Task: estimate the GGA-PBEsol result for the (10$\bar{1}$0) facet of 4H-SiC [P6$_{3}$mc] (10.7 Å thick hydrogen-passivated film) (remark: doubtful: it includes the strain energy of another functional's geometry).
Answer: E$_{surf}$ with the bulk solid and H$_{2}$ molecules as reference states -0.019 J m⁻²

Task: estimate the GGA-PBE result for the (010) facet of monoclinic NbVAs$_{4}$ [Cm] (6.7 Å slab).
Answer: calculated band-gap energy 0.00 eV

Task: estimate the GGA-PBE result for the (110) facet of tetragonal CoAgAl$_{2}$ [P4/mmm] (8.2 Å slab).
Answer: surface energy 1.39 J m⁻²

Q: What does r²SCAN give for the (001) surface of rock-salt TiN [Fm-3m] (6.3 Å film) (remark: doubtful: it includes the strain energy of another functional's geometry)?
A: The surface energy is 1.41 J m⁻².

Q: What does revPBE give for the (11-20) surface of B2NP [P3m1] (5.8 Å film)?
A: The electron affinity is 4.20 eV.

Task: estimate the GGA-PBE result for the (11-20) surface of GaAl3Sb4 [R3m] (8.8 Å film).
Answer: surface energy 0.51 J m⁻²

Task: estimate the PBE+D3(BJ) result for orthorhombic Ca$_{2}$Sn.
Answer: calculated band-gap energy 0.00 eV
In experiments on it, the band gap is 0.9 eV (298 K, from conductivity slope or optical absorption edge, not stated which).

Task: estimate the rVV10 result for the (101) facet of tetragonal SrNi$_{2}$As$_{2}$ [I4/mmm] (7.7 Å slab).
Answer: vacuum work function 4.43 eV

Task: estimate the optB88-vdW result for a (110) slab of SrF$_{2}$ (ca. 8 Å thick, outermost strontium exchanged for barium).
Answer: electron affinity 0.97 eV

Task: estimate the HSE06@PBE result for the (100) surface of Li3PS4 [I-42m] (5.6 Å film).
Answer: electron affinity 2.64 eV

Task: estimate the GGA-PBEsol result for the (001) facet of orthorhombic LaLuO$_{3}$ [Pnma] (5.8 Å slab).
Answer: electron affinity 2.28 eV

Task: estimate the PET-MAD-S 1.6+D3(BJ) (machine-learned potential) result for a sheet of Sn3S4Se2 [C2/m] (1 layer).
Answer: cleavage energy 0.29 J m⁻²

Q: What does HSE06@PBE give for rhombohedral BaZrO$_{3}$ [R$\bar{3}$m] (biaxially strained by -2% in the (111) plane)?
A: The calculated largest E$_{g}$ near the Fermi energy is 4.883 eV and the calculated energy of the lowest unoccupied state relative to the highest occupied state is 4.883 eV.
Measurements on unstrained BaZrO3 (cubic perovskite, Pm-3m) find a band gap of 5.3 eV.

Task: estimate the GGA-PBE result for rhombohedral ordered Cd$_{0.5}$Zn$_{0.5}$Sn$_{0.5}$Ge$_{0.5}$O$_{3}$ [R3].
Answer: C$_{33}$ 26.66 GPa, C$_{44}$ 16.83 GPa, highest Γ-point phonon frequency of the simulation cell 614.7 1/cm, E$_{mix}$ (ref. CdZnSn$_{2}$O$_{6}$ and CdZnGe$_{2}$O$_{6}$, both R3) 4.889 meV per atom, VRH Poisson's ratio 0.127 and polycrystalline longitudinal sound velocity 3.606 km/s

Q: What does GGA-PBE give for the (100) facet of orthorhombic BiTaTe$_{4}$ [Pmn2$_{1}$] (7.7 Å slab) (remark: doubtful: it includes the strain energy of another functional's geometry)?
A: The surface energy is 0.13 J m⁻².

Task: estimate the GGA-PBE result for monoclinic ordered In$_{0.25}$Ga$_{0.5}$Al$_{0.25}$Sb$_{0.5}$As$_{0.5}$ [Cm].
Answer: density 4.951 g/cc, mean nearest-neighbour distance 2.566 Å, lattice parameter a 14.29 Å, cell length b 4.314 Å, length of lattice vector c 7.451 Å and lattice parameter β (conventional cell) 99.88 °